At the HSE06 on r2SCAN+rVV10 geometries level, a free-standing (001) film of 6 cation layers cut from polar orthorhombic (Pca21) HfO2 (polar axis c, with 1 × (O replaced by 2 Cl) on each face per 26 Å² cell, faces named by its polarization as cut) (remark: not checked against measurements; the film left that phase as it relaxed, and what it became depends on the search; rough, as the bare film leaves this phase) shows a reaction energy relative to the bare film per O replaced by 2 Cl, consuming HCl and releasing H2O (negative if favorable) of -0.538 eV.
According to one-shot HSE06 on r2SCAN+rVV10 orbitals and geometries, a free-standing (001) film of 6 cation layers cut from polar orthorhombic (Pca21) ZrO2 (polar axis c, with 3 H2O taken up on each face and 1 × (H⁺ taken off on the positive face and H⁺ added on the negative face) per 27 Å² cell) (remark: not checked against measurements; rough, as the bare film leaves this phase) has a total adsorption energy E_ads of H2O per cell, referenced to the clean film (negative = exothermic) of -6.063 eV.